DFT results

clean Al(111), C atom (in C8H13Pt; bonded to 3 H and C) of the adsorbed product of the step Pt(MeCp)Me3 → Pt(MeCp)Me2* + Me*, adsorbed at a surface density of 0.91 × 10¹⁴ per cm² by r²SCAN on r²SCAN+rVV10 geometries (remark: the product may have lower forms) → Bader charge on C in the ground state 0.03 e
pristine (0001) facet of β-phase Si$_{3}$N$_{4}$, C atom (bonded to H and 2 C, and to N of the surface) of intact adsorbed RuCp2, adsorbed at a surface density of 0.67 × 10¹⁴ per cm² by r²SCAN on r²SCAN+rVV10 geometries (remark: the surface is metastable, as it has a lower form; partly dissociated, with a bond stretched by over 18%) → atoms-in-molecules (AIM) charge on C with the core vacancy present and its charge counted -0.65 e
bare Ir(111), C atom (in C7H9; bonded to 3 H and C) of the adsorbed product of the step Ru(EtCp)2 → Ru(EtCp)* + EtCp*, coverage 0.98 per nm² by r²SCAN on r²SCAN+rVV10 geometries (remark: the product may have lower forms) → Bader charge on C in the ground state -0.02 e, atoms-in-molecules (AIM) charge on C with the core vacancy present and its charge counted -1.12 e, ΔN$_{Bader}$ of the adsorbate (core-hole state minus ground state, overestimates charge transfer) 0.66
amorphous SiO2 with 2.1 OSiMe3 and 2.1 OH per nm², surface C atom (bonded to 3 H, and to C of the adsorbate; 0.2 Å above the adsorbate-free surface's top heavy atom) beside reacted MeCHO (turned into C3H7O (with CH3 from the slab, on Si)), coverage 0.69 per nm² by r²SCAN on r²SCAN+rVV10 geometries (remark: one small patch, and a learned potential made the glass; the surface is metastable, as it has a lower form; other products may be lower) → Bader charge on C in the ground state 0.10 e, atoms-in-molecules (AIM) charge on C with the core vacancy present and its charge counted -1.12 e
aminated monoclinic HfO2(001), with 3.8 bridging NH2 and 3.8 bridging OH per nm², C atom (in C4F5; bonded to 2 C and F) of reacted hexafluorobutadiene (split into C4F5 (on O) and F (on Hf)), coverage 0.95 per nm² by r²SCAN on r²SCAN+rVV10 geometries (remark: the surface is metastable, as it has a lower form; other products may be lower) → Bader charge on C in the ground state 0.85 e, atoms-in-molecules (AIM) charge on C with the core vacancy present and its charge counted -0.54 e, ΔN$_{Bader}$ of the adsorbate (core-hole state minus ground state, overestimates charge transfer) 0.15
Pt(111) slab with a p(2×2) array of O adatoms in threefold fcc positions (¼ monolayer), C atom (in C5H4N; bonded to H and 2 C; 3.1 Å above the adsorbate-free surface's top heavy atom; one of 2 alike) of reacted pyridine (split into C5H4N (on O and Pt) and H (on Pt)), adsorbed at a surface density of 0.94 × 10¹⁴ per cm² by r²SCAN on r²SCAN+rVV10 geometries (remark: other products may be lower) → Bader charge on C in the ground state 0.09 e, atoms-in-molecules (AIM) charge on C with the core vacancy present and its charge counted -1.27 e, ΔN$_{Bader}$ of the adsorbate (core-hole state minus ground state, overestimates charge transfer) 0.54, peak-to-peak variation of the initial-state carbon 1s shift among like atoms 0.10 eV
hydroxylated α-Al2O3(0001), with 15.3 bridging OH per nm², C atom (in a molecule with no bond to the surface; bonded to 3 H and C; one of 2 alike) of intact adsorbed tricarbonyl(2,3-dimethylbutadiene)ruthenium, coverage 0.73 per nm² by r²SCAN on r²SCAN+rVV10 geometries → Bader charge on C in the ground state 0.01 e, atoms-in-molecules (AIM) charge on C with the core vacancy present and its charge counted -1.12 e, ΔN$_{Bader}$ of the adsorbate (core-hole state minus ground state, overestimates charge transfer) 0.05
Ru(0001) with one hcp-bound O atom per four top-layer Ru atoms (2×2 periodicity), C atom (in C2H5Zn; bonded to 2 H, C and Zn) of reacted ZnEt2 (split into C2H5Zn (on Ru) and C2H5 (on Ru)), adsorbed at a surface density of 0.57 × 10¹⁴ per cm² by r²SCAN on r²SCAN+rVV10 geometries (remark: other products may be lower) → Bader charge on C in the ground state -0.29 e, atoms-in-molecules (AIM) charge on C with the core vacancy present and its charge counted -1.11 e, ΔN$_{Bader}$ of the adsorbate (core-hole state minus ground state, overestimates charge transfer) 0.58
bare cubic TaN(100), distorted, C atom (bonded to 3 H and C; one of 2 alike) of intact adsorbed AlMe2(OiPr), coverage 0.65 per nm² by r²SCAN on r²SCAN+rVV10 geometries (remark: the thin slab distorts; the surface is metastable, as it has a lower form; the hole is probably overscreened in this small cell) → atoms-in-molecules (AIM) charge on C with the core vacancy present and its charge counted -1.14 e, ΔN$_{Bader}$ of the adsorbate (core-hole state minus ground state, overestimates charge transfer) 0.37
bare Rh(111), C atom (bonded to H and 2 C, and to Rh of the surface; one of 4 alike) of intact adsorbed HfCp(NMe2)3, coverage 1.01 per nm² by r²SCAN on r²SCAN+rVV10 geometries (remark: partly dissociated, with a bond stretched by over 18%) → Bader charge on C in the ground state -0.05 e, atoms-in-molecules (AIM) charge on C with the core vacancy present and its charge counted -1.11 e, ΔN$_{Bader}$ of the adsorbate (core-hole state minus ground state, overestimates charge transfer) 0.92, peak-to-peak variation of the initial-state carbon 1s shift among like atoms 0.32 eV
Si(111)–CH$_{3}$ (one Si–CH$_{3}$ bond on each surface Si), C atom (in C2H4; bonded to 2 H and C, and to Si of the surface) of reacted C2H4 (turned into C3H7 (with CH3 from the slab, on Si)), adsorbed at a surface density of 0.87 × 10¹⁴ per cm² by r²SCAN on r²SCAN+rVV10 geometries (remark: other products may be lower) → Bader charge on C in the ground state -0.64 e, atoms-in-molecules (AIM) charge on C with the core vacancy present and its charge counted -1.38 e, ΔN$_{Bader}$ of the adsorbate (core-hole state minus ground state, overestimates charge transfer) 0.47
clean Co(0001), C atom (bonded to 3 H and C; one of 3 alike) of intact adsorbed tBuCOOH, adsorbed at a surface density of 1.19 × 10¹⁴ per cm² by r²SCAN on r²SCAN+rVV10 geometries (remark: the hole is probably overscreened in this small cell; a charge-transfer final state, so the main line may lie higher) → atoms-in-molecules (AIM) charge on C with the core vacancy present and its charge counted -1.14 e, ΔN$_{Bader}$ of the adsorbate (core-hole state minus ground state, overestimates charge transfer) 0.65
4H-carborundum, Ga–F defect pair (Ga$_{Si}$–F$_{i}$), 4H polytype, charge 0, on the Si site with 4 C at 1.89 to 1.90 Å, atom: C with 1 F at 1.47 Å and 3 Si at 1.87 to 1.88 Å, 1.5 Å from the defect by DFT-r2SCAN → ground-state Bader charge of C -1.54 e, C Bader charge variation ΔQ with respect to the perfect lattice 1.23 e
an extra C atom in amorphous Ti47N33O20, in one cell, at the most stable site, with nearby atoms Ti 2.07, Ti 2.21, Ti 2.26, Ti 2.27, Ti 2.31, Ti 2.62 Å away by DFT-r2SCAN (remark: a most stable site has a host atom moved to another place, and a lower one may have been missed; a learned potential made the glass) → C net atomic charge (Bader partitioning) -1.90 e, estimated carbon partial volume v_C 2.1 Å3, maximum host-atom displacement (O atom) 3.27 Å
(0001)-oriented wurtzite-phase ZnO, surface-hydroxylated to 5.6 bridging OH groups/nm², C atom (in C4H10Ga; bonded to 2 H, C and Ga; one of 2 alike) of reacted GaEt3 (split into C4H10Ga (on O) and C2H5 (on Zn)), adsorbed at a surface density of 0.92 × 10¹⁴ per cm² by r²SCAN on r²SCAN+rVV10 geometries (remark: the slab has an unscreened polarization field; other products may be lower) → Bader charge on C in the ground state -0.32 e, atoms-in-molecules (AIM) charge on C with the core vacancy present and its charge counted -1.16 e, ΔN$_{Bader}$ of the adsorbate (core-hole state minus ground state, overestimates charge transfer) 0.21, peak-to-peak variation of the initial-state carbon 1s shift among like atoms 0.08 eV
bare ($\bar{1}$11) surface of monoclinic ZrO$_{2}$, C atom (bonded to 3 H and C; one of 2 alike) of intact adsorbed acetone, adsorbed at a surface density of 0.75 × 10¹⁴ per cm² by r²SCAN on r²SCAN+rVV10 geometries (remark: a bond of the surface opens) → Bader charge on C in the ground state -0.01 e, atoms-in-molecules (AIM) charge on C with the core vacancy present and its charge counted -1.13 e, ΔN$_{Bader}$ of the adsorbate (core-hole state minus ground state, overestimates charge transfer) 0.23, peak-to-peak variation of the initial-state carbon 1s shift among like atoms 0.29 eV